{"compound": "Ca₂In₉Sn", "space_group": "P4/mmm", "method": "r2SCAN meta-GGA", "width of the hyperbolic region [eV]": 0.00, "average interband ε₂ between 800 and 2500 nm": 93}
{"compound": "BaLa4Au5", "space_group": "P4/mmm", "method": "r2SCAN meta-GGA", "width of the hyperbolic region [eV]": 0.00, "average interband ε₂ between 800 and 2500 nm": 23}
{"compound": "ScIrPdGa", "space_group": "I-4m2", "method": "r2SCAN meta-GGA", "width of the hyperbolic region [eV]": 0.00, "average interband ε₂ between 800 and 2500 nm": 25}
{"compound": "Ba₃Sr₂Pt₂", "space_group": "C2/m", "method": "r2SCAN meta-GGA", "width of the hyperbolic region [eV]": 0.00, "average interband ε₂ between 800 and 2500 nm": 29}
{"compound": "Sc2ZrAg6", "space_group": "C2/m", "method": "r2SCAN meta-GGA", "width of the hyperbolic region [eV]": 0.00, "average interband ε₂ between 800 and 2500 nm": 33}
{"compound": "SrAu₃Sn", "space_group": "I4mm", "method": "r2SCAN meta-GGA", "width of the hyperbolic region [eV]": 0.00, "average interband ε₂ between 800 and 2500 nm": 35}
{"compound": "RhAuBi₆", "space_group": "R-3", "method": "r²SCAN+rVV10", "width of the hyperbolic region [eV]": 0.00, "average interband ε₂ between 800 and 2500 nm": 71}
{"compound": "BaSr2Cd4", "space_group": "Immm", "method": "r2SCAN meta-GGA", "width of the hyperbolic region [eV]": 0.00, "average interband ε₂ between 800 and 2500 nm": 35}
{"compound": "ZrPtCu", "space_group": "I4mm", "method": "r2SCAN meta-GGA", "width of the hyperbolic region [eV]": 0.00, "average interband ε₂ between 800 and 2500 nm": 10}
{"compound": "YRh2Ga", "space_group": "P4/mmm", "method": "r2SCAN meta-GGA", "width of the hyperbolic region [eV]": 0.00, "average interband ε₂ between 800 and 2500 nm": 32}
{"compound": "V₄W₄Cr", "space_group": "I4/mmm", "method": "r2SCAN meta-GGA", "width of the hyperbolic region [eV]": 0.00, "average interband ε₂ between 800 and 2500 nm": 37}
{"compound": "Ca3Mg7Cu2", "space_group": "R-3m", "method": "r2SCAN meta-GGA", "width of the hyperbolic region [eV]": 0.00, "average interband ε₂ between 800 and 2500 nm": 35}